We ran M06-SX on Al2 O8 P1 Ta1 (Cmmm) and found that its calculated band gap is 3.70 eV.
When Ga2 Pt1 Rh3 (P2/m) (ε<sub>biax</sub> = +3% in the (001) plane, all other strains zero) is calculated with GGA-PBEsol, the calculated band gap is 0.00 eV.